Within r²SCAN, a (010) slab of AsNi₃S (approximately 13 Å thick, indexed in the unit cell of the ordered structure) is found to have an average DOS within approximately ±0.2 eV of the Fermi level of 0.735 states/eV per atom.
Within PBEsol+DMFT, FeGeNi₆ [P4/mmm] is found to have a maximum long-time d-shell magnetic moment in the paramagnetic phase of 2.599 Bohr magnetons and a maximum instantaneous local moment of a d shell of 2.805 Bohr magnetons.
Within HSE06, CCdN₂ [I4̄2d] is found to have a calculated bandgap of 3.85 eV.
AuFe₄Ti [F4̄3m] was studied in MS-B86bl (remark: doubtful), where its average DOS within approximately ±0.4 eV of the Fermi level equals 0.795 states/eV per atom, its spin polarisation near the Fermi level equals -47.81 % and its largest atomic spin magnetic moment equals 2.468 Bohr magnetons.
Within r²SCAN+rVV10, the (1 1 0) face of Al₂TiV [P4/mmm] (t_film = 5.8 Å) (remark: doubtful) is found to have a WF of 4.28 eV.
Within r²SCAN, a (101̄1) slab of Al₂CoNi₂ (approximately 9 Å thick, indexed in the unit cell of the ordered structure) (remark: doubtful) is found to have a WF of 4.32 eV.
The (112̄0) face of C₂NbV₂ [R3̄m] (t_film = 10.5 Å) was studied in r²SCAN, where its average DOS within approximately ±0.2 eV of the Fermi level equals 0.571 states/eV per atom.
Within r²SCAN+rVV10, Sc5PtNi4 [P4/mmm] is found to have an average DOS within approximately ±0.2 eV of the Fermi level of 0.678 states/eV per atom.